With rev-vdW-DF2, we obtain for V_{La}× (site 2 of 2) in La₃GeSe₂ in Immm (vs. pure elements, 30 atoms/cell) (remark: doubtful: it includes the strain energy of another functional's geometry) an E_form of 3.73 eV.
With vdW-DF3-opt1, we obtain for Hᵢ× in TiPtCuAl in F4̄3m (vs. pure elements, 32 atoms/cell) (remark: doubtful: it includes the strain energy of another functional's geometry) an E_form of 0.48 eV.
Calculations on a neutral In vacancy in In2Ga2PAs3 in Fmm2 (32-atom cell, from the pure elements) with MACE-MPA-0 (machine-learned potential) yield an E_form of 2.24 eV.
Calculations on V_{Ge}× in copper germanium selenide (Cu₂GeSe₃) in P31m (vs. pure elements, 36 atoms/cell) with DFT-PBEsol yield an E_form of 0.17 eV.
Calculations on V_{Hf}× in HfZr₃N in Pm3̄m (vs. pure elements, 40 atoms/cell) with LAK (remark: doubtful: it includes the strain energy of another functional's geometry) yield an E_form of 1.79 eV.
Calculations on V_{P}× (next to 3 Al and 1 Ga) in ordered Ga₀.₁₂₅Al₀.₈₇₅P in P4̄2m (vs. pure elements, 64 atoms/cell) with DFT (LDA) (remark: doubtful: it includes the strain energy of another functional's geometry) yield an E_form of 4.23 eV.
Calculations on a neutral Pt-on-Nb antisite in Nb2Pt9Au in P4/mmm (24-atom cell, from the pure elements) with DFT-HSE06 (remark: doubtful: it includes the strain energy of another functional's geometry) yield an E_form of 3.83 eV.
Calculations on V_{Ti}× (next to 2 Au, 4 Nb and 2 Ti) in Ti₅Nb₂Au in I4/mmm (vs. pure elements, 32 atoms/cell) with DFT-HSE06 (remark: doubtful: it includes the strain energy of another functional's geometry) yield an E_form of 1.93 eV.
Calculations on V_{Zr}× (site 2 of 3) in Sc₃Zr₅N₈ in R3̄m (vs. pure elements, 32 atoms/cell) with DFT-PBEsol yield an E_form of 4.49 eV.
Calculations on V_{Te}× (next to 2 Hf and 1 Ta) in Hf₂TaSe₃Te₃ in Cm (vs. pure elements, 27 atoms/cell) with HSE06+D3(BJ) (remark: doubtful: it includes the strain energy of another functional's geometry) yield an E_form of 3.25 eV.
Calculations on V_{Cu}× (site 3 of 5) in NiCu₅ in Amm2 (Ni-rich environment, 36 atoms per supercell) with DFT-PBEsol yield an E_form of 1.21 eV.
Calculations on a neutral O interstitial in SrMg2Ti2O7 in Imm2 (24-atom cell, from the pure elements) with DFT-r2SCAN yield an E_form of 1.44 eV.
Calculations on a neutral Mg vacancy in RbNaMg2Bi2 in P4mm (24-atom cell, from the pure elements) with r2SCAN+D3(BJ)-ATM yield an E_form of 2.22 eV.
Calculations on V_{Ca}× in CaPd₂GeSi in P4/nmm (vs. pure elements, 30 atoms/cell) with DFT-HSE06 (remark: doubtful: it includes the strain energy of another functional's geometry) yield an E_form of 3.47 eV.
With DFT-r2SCAN, we obtain for a neutral Ti interstitial in Ti3AgS6 in P-31c (40-atom cell, from the pure elements) an E_form of -1.34 eV.
Calculations on Baᵢ× in Ba₈Rh₃Ag in R3̄m (vs. pure elements, 24 atoms/cell) with DFT-r2SCAN yield an E_form of 0.98 eV.
Calculations on V_{B}× (site 1 of 3) in BaYB₁₂ in P4/mmm (vs. pure elements, 28 atoms/cell) with r2SCAN+rVV10+SOC yield an E_form of 4.42 eV.
With DFT-HSE06, we obtain for V_{Sc}× in Mg₂ScGe in P4/mmm (vs. pure elements, 32 atoms/cell) (remark: doubtful: it includes the strain energy of another functional's geometry) an E_form of 1.21 eV.
With DFT-PBEsol, we obtain for Pd_{Cu}× in LaPd₈Cu₄ in C2/m (vs. pure elements, 26 atoms/cell) an E_form of 0.34 eV.
Calculations on Xeᵢ× in Zr₂S₃ in P3̄1c (S-rich environment, 40 atoms per supercell) with DFT-PBEsol yield an E_form of 5.34 eV.
Calculations on a neutral H interstitial in SiSn in Fmmm (32-atom cell, Sn-rich) with SevenNet-0 (machine-learned potential) yield an E_form of -0.18 eV.
Calculations on V_{O}× in SrRh₂O₆ in P3̄1m (vs. pure elements, 27 atoms/cell) with DFT-r2SCAN yield an E_form of 1.94 eV.
With DFT-r2SCAN, we obtain for V_{Ru}× (next to 6 Ru, 7 Sc and 1 Ti) in Sc₅TiRu₆ in Cmmm (vs. pure elements, 36 atoms/cell) an E_form of 1.52 eV.
With DFT-PBEsol, we obtain for Zrᵢ× in Hf₂Zr₂Co₂In₅ in P2/m (vs. pure elements, 33 atoms/cell) (remark: doubtful: a label or description may not fit the structure that was computed) an E_form of 2.70 eV.